First-principles data

| Formula | Case | Functional | Remark | Result |
|---|---|---|---|---|
| MoSi$_{2}$(10$\bar{1}$1) surface reaction SiHBr$_{3}$* → SiHBr$_{2}$* + Br* (hexagonal crystal structure, Si-terminated slab) | - | harmonic transition-state theory on RPBE//rev-vdW-DF2 | the surface itself rearranges; the saddle is mainly another motion than the bond's breaking; further bonds break past the saddle | log10 of the reverse rate constant in s⁻¹ at 300 °C, per site at unit coverages 3.8 |
| dissociation of adsorbed SiCl$_{3}$N(C(CH$_{3}$)(NCH(CH$_{3}$)$_{2}$))(CH(CH$_{3}$)$_{2}$) into adsorbed iPr-amd and adsorbed SiCl$_{3}$ on Co/Si-terminated CoSi(100) | iPr-amd: N,N'-diisopropylacetamidinate | harmonic transition-state theory on optB88-vdW//rev-vdW-DF2 | the same calculation in rev-vdW-DF2 missed its lab check on barriers; only an estimate, as no saddle converged; further bonds break past the saddle | log10 of the reverse rate constant in s⁻¹ at 300 °C, per site at unit coverages -13.0; reactive sticking coefficient at 300 °C (log10) -5.5 |
| reaction Ru(C2H5)Cp(CO)2* + O* → Ru(cyclo[CCHCHCHCH])(C2H5)(CO)2* + OH* on Ru(10-11) | - | harmonic transition-state theory on RPBE//rev-vdW-DF2 | a ligand is bound by another atom than usual; a pose with a barely broken bond is lower | log10 of the reverse rate constant in s⁻¹ at 300 °C, per site at unit coverages -1.0 |
| the reaction AlH2(acac)* → AlH(acac)* + H* on Al/Co-terminated CoAl(110) | acac: acetylacetonate | harmonic transition-state theory on optB88-vdW//rev-vdW-DF2 | the same calculation in rev-vdW-DF2 missed its lab check on barriers | log10 of the reverse rate constant in s⁻¹ at 300 °C, per site at unit coverages 12.1; reactive sticking coefficient at 300 °C (log10) 0.0 |
| dissociation of adsorbed BF into B* and F* on Mo(321) at a B precoverage of 23.4 nm⁻² | 1.11 nm² cell | harmonic transition-state theory on optB88-vdW//rev-vdW-DF2 | the same calculation in rev-vdW-DF2 missed its lab check on clean surfaces' barriers; the surface itself rearranges; the layer rearranges into a lower form than its reference; the layer has a lower arrangement that the search missed | log10 of the reverse rate constant in s⁻¹ at 300 °C, per site at unit coverages 6.8 |
| the reaction SiBr3I* → SiBr3* + I* on Si-terminated NbSi2(10-12) | - | harmonic transition-state theory on RPBE//rev-vdW-DF2 | - | log10 of the reverse rate constant in s⁻¹ at 300 °C, per site at unit coverages 0.7; reactive sticking coefficient at 300 °C (log10) -9.1 |
| the reaction CH2CHCCH* → CH2CHCC* + H* on Si-terminated PtSi(011) (axes b < a < c) | - | harmonic transition-state theory on optB88-vdW//rev-vdW-DF2 | the same calculation in rev-vdW-DF2 missed its lab check on barriers; the surface itself rearranges | log10 of the reverse rate constant in s⁻¹ at 300 °C, per site at unit coverages 2.1 |
| the reaction Al(CH3)2* + TaI5* → Al(CH3)2I* + TaI4* on Al-terminated Al3Ta(110) | - | harmonic transition-state theory on rev-vdW-DF2 | this method missed its lab check on barriers; further bonds break past the saddle | log10 of the reverse rate constant in s⁻¹ at 300 °C, per site at unit coverages -0.8 |